Computed values

- initially clean Si(100)-p(2×2) buckled-dimer surface with Cl at a coverage of 10.2 × 10¹⁴ cm⁻², one impact of a neutral 25 eV Ar atom, incident along the normal, aimed at a point 0.1 Å from the highest Si atom, on a line that passes 1.85 Å from Cl 1.0 Å above the top and 0.10 Å from Si at the top, slab at 0 K, at the moment of the greatest force on the projectile: r2SCAN molecular dynamics (remark: one trajectory, not a mean) force on the bombarding species 34.4 eV/Å, distance r from the incident particle to the nearest Si atom 1.59 Å, projectile depth below the topmost host atom (negative if above) -1.42 Å, kinetic energy of the projectile 3.60 eV
- amorphous 2:1:1 indium-gallium-zinc oxide, O atom (bonded to 4 In; 2.78 Å from the defect) at an O vacancy (charge 0; the missing O was bonded to 4 In; nearest metals In at 1.9 Å, In at 2.2 Å, In at 2.6 Å, In at 2.7 Å and Zn at 3.2 Å): r2SCAN (remark: such values missed their lab check; a learned potential made the glass) NQCC C_Q for ¹⁷O -1.93 MHz, asymmetry parameter of the nuclear quadrupole interaction 0.71